DD-PBE0 on HSE06 geometries run on c-In₂O₃, substitutional bromine impurity at the oxygen site, charge +2, spin 1/2, about C1 symmetry, nucleus: In with 6 O at 2.08 to 2.30 Å, 2.3 Å from the atom with the most spin (remark: the isotropic part lacks core polarization) finished: A_iso(¹¹⁵In) = -212 MHz, b(¹¹⁵In) (A∥ = a + 2b) = 6.48 MHz